At the TASK level, Ga replacing Hf near the interface of an amorphous HfO2 layer on amorphous InGa3Zn2O8 (distance to interface 2 = 5.8 Å, in a-HfO2, O coordination number 7) (remark: one site in one model; shallow levels aren't counted; includes a wider rearrangement of the stack) shows a most stable defect charge state with the Fermi energy at the amorphous InGa3Zn2O8 valence-band edge of 1 e and an equilibrium defect charge in the n-type limit, EF = EC of amorphous InGa3Zn2O8 of -1 e.
According to DD-r2SCAN, a complex of a nitrogen atom occupying a carbon lattice site and an oxygen atom occupying a carbon lattice site in 4H-silicon carbide (C(h)–C(h) pair, M = 0 μB (q = +3), M = 1 μB (q = +2)) (remark: the pair isn't bound at some charges; one vibration describes it poorly; such values missed their lab check) has a Huang-Rhys parameter for charge state +3, from the relaxed geometry of charge state +2 of 23, an effective phonon energy ħΩ in charge state +3, along the +3/+2 configuration coordinate of 49 meV, a Huang-Rhys parameter for charge state +2, from the relaxed geometry of charge state +3 of 11, an effective phonon energy ħΩ in charge state +2, along the +3/+2 configuration coordinate of 47 meV and a free-to-bound emission linewidth at 0 K (hole capture in charge state +2) of 0.40 eV.
At the r2SCAN+rVV10//rev-vdW-DF2 level, Mo((CH3)3CN)2(N(CH3)2)2 adsorbed on Mo(321) precovered with 16.2 B per nm² (1.67 nm² cell) (remark: the same calculation in rev-vdW-DF2 missed its lab check on clean surfaces; an adsorbed state may be short-lived; the clean surface was searched harder than the layer) shows a change in adsorbate binding energy from the clean surface (positive = weakened, negative = strengthened) of 0.93 eV.
According to rev-vdW-DF2, CH3O adsorbed on Rh(211) precovered with 1.7 (MeCp) per nm² (1.78 nm² cell) (remark: the layer has a lower arrangement that the search missed) has a Bader charge on the adsorbate (net) of -0.45 e, a work function change upon adsorption, ΔΦ of -0.07 eV and a highest harmonic wavenumber of the adsorbate of 2960 cm^-1.
At the rev-vdW-DF2 level, CoCp(CO)2 adsorbed on Si-terminated CoSi2(111) precovered with 6.1 I per nm² (lateral cell area: 1.49 nm²) (remark: the search may have missed a lower arrangement of the layer) shows a Bader charge on the adsorbate (net) of 0.02 e, a work function change upon adsorption, ΔΦ of -0.36 eV and a highest harmonic wavenumber of the adsorbate of 3166 cm^-1.
At the r²SCAN level, Cd on Al's site in TiAl3 (space group I4/mmm) (the lowest of the inequivalent sites) (remark: not checked against measurements) shows a heat of solution of cadmium (references: bulk Cd and bulk Al) of 1.19 eV.
According to r2SCAN-D4/SMD//B3LYP-D4, the aqueous oxidation of the Ge-Si bond of Ge(OH)3-SiH3 (a cluster model of SiGe) by peracetic acid with HF (3 further explicit waters, etchant at 1 mol/L, its parts already together, multistep oxidation) (remark: this method missed its lab check; the change with temperature is unreliable; ωB97M-V's barriers for Ge and SiGe are far above those from measured etch rates) has a decadic logarithm of the Eyring–Polanyi rate per bond in s⁻¹ at 80 °C with the pre-formed etchant complex at 1 mol dm⁻³ of 2.6.
At the HSE level, an interstitial O2 molecule in amorphous InGaZnO4 of low density (4.75 g/cm³) (remark: a learned potential made the glass; not checked against measurements, and a related check on crystals missed) shows a standard deviation among sites neighboring voids of the 0/-2 charge-state transition level of 0.18 eV, a standard deviation among sites neighboring voids of the 0/-1 charge-state transition level of 0.26 eV and a standard deviation among sites neighboring voids of the -1/-2 charge-state transition level of 0.20 eV.
At the LAK on r2SCAN geometries level, an O atom (bonded to 2 In and 1 Ga; 3.27 Å from the defect) at an O vacancy (charge 0; the missing O was bonded to 1 In and 2 Ga; nearest metals Ga at 1.2 Å, In at 2.2 Å, Ga at 2.6 Å, Ga at 2.8 Å and Ga at 3.5 Å) in amorphous In-Ga mixed oxide with a molar In-to-Ga ratio of 1:2 (remark: such values missed their lab check; a learned potential made the glass; the sign means little, as η is near 1) shows a NQCC C_Q for ¹⁷O of -3.90 MHz.
According to r²SCAN, a Zn atom (bonded to 4 O; 3.21 Å from the defect) at interstitial H (charge -1; as a hydroxyl; nearest metals Ga at 2.4 Å, Zn at 2.5 Å, Zn at 3.1 Å, Ga at 3.1 Å and Zn at 3.2 Å) in amorphous Ga-Zn oxide (Ga:Zn = 2:1) (remark: such values missed their lab check; a learned potential made the glass; it may ionize in a larger cell; metals trap two of the electrons) has a ⁶⁷Zn C_Q of 20.7 MHz and an asymmetry ηQ of the quadrupole coupling tensor of 0.48.
According to PBE0-D3(BJ)/SMD//B3LYP-D4, the hydrolytic cleavage of Si(CH3)F2-OSiH3 (model cluster for low-k SiOCH) at its Si–O bond with the aid of H3PO4 in aqueous medium (1 M etchant, 3 more waters treated explicitly, associative channel) (remark: this method missed its lab check; in ωB97M-V/SMD it lies below a neighboring minimum, so is no barrier from that side) has a relative Gibbs energy of TS2 (hydrogen transfer, 25 °C, separated reactants as zero) of 54.6 kJ mol⁻¹.
At the rev-vdW-DF2 level, Al(N(CH3)2) adsorbed on Al-terminated D023-ZrAl3(110) shows a Bader charge on the adsorbate (net) of -0.28 e, a work function change upon adsorption at one adsorbate per 1.47 nm² of -0.48 eV and a highest harmonic wavenumber of the adsorbate of 3002 cm^-1.
According to r2SCAN on HSE06 geometries, a complex of a strontium atom occupying a hafnium lattice site and an oxygen vacancy in HZO (space group Pc) (polar orthorhombic phase, Hf and Zr in alternate (001) planes, charge +1, spin 1/2, on the O site with 2 Hf and 1 Zr at a mean 2.11 Å, about C1 symmetry, nucleus: Zr with 7 O at 2.06 to 2.29 Å, 2.09 Å from the atom with the most spin) (remark: this charge is never the stable one; the isotropic part lacks core polarization; in a test radical the isotropic part was over 25% off the all-electron value) has a Zr-91 spin-dipolar hyperfine constant A_dip (A∥ = A_iso + 2A_dip) of 0.50 MHz.
At the PBEsol on HSE06 geometries level, a complex of an aluminum atom occupying a gallium lattice site and a calcium atom occupying a gallium lattice site in β-gallium oxide (charge +1, spin 1, on the Ga site with 6 O at a mean 2.00 Å and the Ga site with 6 O at a mean 2.00 Å, about C1 symmetry, nucleus: Al with 6 O at 1.88 to 1.96 Å, part of the defect, 5.24 Å from the atom with the most spin) (remark: the isotropic part lacks core polarization) shows a ²⁷Al isotropic hyperfine coupling constant of -6.59 MHz and a ²⁷Al anisotropic hyperfine constant b (A∥ = a + 2b) of 0.35 MHz.
According to CCSD(T) with measured sublimation enthalpies, the overall reaction WCl6(g) + (3/2) CH3OH(g) = W(s) + (3/2) CO(g) + 6 HCl(g) has a ΔHr at 298 K of 1.24 eV.
According to r2SCAN ΔSCF on r2SCAN+rVV10 geometries, a surface Al atom (bonded to 2 Al, and to O and C of the adsorbate; 1.1 Å above the adsorbate-free surface's top heavy atom) beside the adsorbed product of the step OMe* → O* + CH3* (earlier: OMe is adsorbed alone) on adsorbate-free Al(111) (coverage 0.91 × 10¹⁴ cm⁻²) (remark: its lab check passed, but had no case like this; the product may have lower forms) has an Al 2p3/2 core-level binding energy (CLBE, Fermi-level reference, aligned to one measured peak) of 73.01 eV, an Al 2p3/2 BE shift from the substrate signal of 0.36 eV, an initial-state Al 2p3/2 chemical shift referenced to the substrate signal of -0.02 eV and an Al 2p3/2 XPS shift due to final-state effects, measured from the substrate's own peak of 0.38 eV.